Computed values

dissociative (e,2e) reaction of gas-phase RuF(CO)3 leading to neutral Ru(CO)3 and the F⁺ ion
functional: B2GP-PLYP-D3(BJ)//ωB97X-D3(BJ)
remark: not checked against measurements
E_th (thermochemical, 0 K): 21.30 eV

gas-phase dissociative electron attachment e⁻ + SiCpH3 → SiH3 + Cp⁻
functional: PBE0-D3(BJ)//ωB97X-D3(BJ)
remark: not checked against measurements
E_th (thermochemical, 0 K): 1.13 eV